r2SCAN+rVV10 run on K₅AgO₂S in No. 123, self-trapped electron polaron (remark: no self-trapped carrier was found) finished: trapping energy = 0.00 eV
r²SCAN run on cubic Hf₃N₄ in No. 220, self-trapped electron polaron (remark: no self-trapped carrier was found) finished: trapping energy = 0.00 eV
r²SCAN run on La₂AgP₂O in No. 12, self-trapped electron polaron (remark: no self-trapped carrier was found) finished: trapping energy = 0.00 eV
r²SCAN run on LT-TiPtGe, self-localized hole (remark: no self-trapped carrier was found) finished: trapping energy = 0.00 eV
r2SCAN+rVV10 run on C₁₆H₁₆O₅S in No. 2, self-localized hole finished: trapping energy = 0.25 eV, level above valence band = 0.60 eV, distortion energy = 0.35 eV
r²SCAN run on 2H-YCuO₂ in No. 194, self-trapped electron polaron (remark: the carrier may be free) finished: trapping energy = 0.81 eV, level below conduction band = 2.15 eV, distortion energy = 1.34 eV, hopping barrier = 0.23 eV
r2SCAN+rVV10 run on AuAlTe2 in Ibam, self-trapped hole (remark: no self-trapped carrier was found) finished: trapping energy = 0.00 eV
r²SCAN run on tetragonal SrZrO3 in I4/mcm, self-trapped hole (remark: The perfect crystal gains by a distortion that a defect or a carrier set off in another calculation, so it is probably unstable at 0 K, and these numbers are for the undistorted form) finished: trapping energy = 0.56 eV, level above valence band = 1.63 eV, distortion energy = 1.07 eV, hopping barrier = 0.07 eV
r²SCAN run on Al4SnO7 in Pmn21, self-trapped hole finished: trapping energy = 0.74 eV, level above valence band = 1.83 eV, distortion energy = 1.09 eV, hopping barrier = 0.28 eV
r²SCAN run on klebelsbergite (Sb₄O₄(SO₄)(OH)₂), self-trapped electron polaron finished: trapping energy = 1.10 eV, level below conduction band = 3.01 eV, distortion energy = 1.91 eV, hopping barrier = 0.24 eV
r²SCAN run on sphene (CaTiSiO₅) in No. 15, self-trapped electron polaron finished: trapping energy = 0.60 eV, level below conduction band = 1.57 eV, distortion energy = 0.97 eV, hopping barrier = 0.17 eV
r²SCAN run on KTaS₅ in No. 14, self-localized hole finished: trapping energy = 0.13 eV, level above valence band = 0.42 eV, distortion energy = 0.29 eV
r2SCAN+rVV10 run on GeSi₂As₃ in No. 12, self-trapped electron polaron (remark: no self-trapped carrier was found) finished: trapping energy = 0.00 eV
r²SCAN run on In(NO₃)₃ in No. 9, self-localized hole finished: trapping energy = 1.37 eV, level above valence band = 3.27 eV, distortion energy = 1.90 eV
r²SCAN run on wurtz-stannite Cu₂CdSiSe₄, self-trapped electron polaron (remark: no self-trapped carrier was found) finished: trapping energy = 0.00 eV
r²SCAN run on Be₂Ge₂As₃P in No. 5, self-localized hole (remark: no self-trapped carrier was found) finished: trapping energy = 0.00 eV
r2SCAN+rVV10 run on Pb₂Ti₃O₈ in No. 12, self-trapped electron polaron finished: trapping energy = 0.34 eV, level below conduction band = 0.98 eV, distortion energy = 0.64 eV
r²SCAN run on La2MoO6 in I41/acd, self-trapped hole finished: trapping energy = 0.57 eV, level above valence band = 1.66 eV, distortion energy = 1.09 eV, hopping barrier = 0.03 eV
r²SCAN run on cubic perovskite KMgF₃, self-localized hole finished: trapping energy = 1.33 eV, level above valence band = 4.05 eV, distortion energy = 2.72 eV, hopping barrier = 0.08 eV
r²SCAN run on Li₂HfO₃ in No. 15, self-localized hole finished: trapping energy = 0.77 eV, level above valence band = 2.37 eV, distortion energy = 1.60 eV
r²SCAN run on Y3ScO6 in R-3, self-trapped hole finished: trapping energy = 0.48 eV, level above valence band = 1.47 eV, distortion energy = 0.99 eV, hopping barrier = 0.03 eV
r²SCAN run on K₂UO₄ in No. 139, self-localized hole finished: trapping energy = 0.36 eV, level above valence band = 0.94 eV, distortion energy = 0.58 eV, hopping barrier = 0.06 eV
r2SCAN+rVV10 run on Cd₂ZnTe₃ in No. 9, self-trapped electron polaron (remark: no self-trapped carrier was found) finished: trapping energy = 0.00 eV
r²SCAN run on Ba₂Y(CO₃)₂F₃ in No. 60, self-localized hole finished: trapping energy = 1.07 eV, level above valence band = 2.44 eV, distortion energy = 1.37 eV, hopping barrier = 0.30 eV
r2SCAN+rVV10 run on Ca₃In₂As₄ in No. 58, self-trapped electron polaron (remark: no self-trapped carrier was found) finished: trapping energy = 0.00 eV
r2SCAN+rVV10 run on AgInSeS in No. 9, self-trapped electron polaron (remark: no self-trapped carrier was found) finished: trapping energy = 0.00 eV
r²SCAN run on rock-salt CdS in No. 225, self-localized hole (remark: no self-trapped carrier was found) finished: trapping energy = 0.00 eV
r²SCAN run on Na2UF8 in I4/mmm, self-trapped electron finished: trapping energy = 1.03 eV, level below conduction band = 2.07 eV, distortion energy = 1.04 eV
r²SCAN run on SrMoN3 in P1, self-trapped hole finished: trapping energy = 0.24 eV, level above valence band = 0.62 eV, distortion energy = 0.38 eV, hopping barrier = 0.10 eV
r²SCAN run on Sr₇Hf(BO₃)₆ in No. 148, self-localized hole finished: trapping energy = 1.04 eV, level above valence band = 2.49 eV, distortion energy = 1.45 eV
r²SCAN run on wurtzite-stannite Cu₂CdGeS₄ in No. 31, self-localized hole (remark: no self-trapped carrier was found) finished: trapping energy = 0.00 eV
r²SCAN run on PdB2O4 in I-42d, self-trapped electron finished: trapping energy = 0.31 eV, level below conduction band = 0.90 eV, distortion energy = 0.59 eV, hopping barrier = 0.17 eV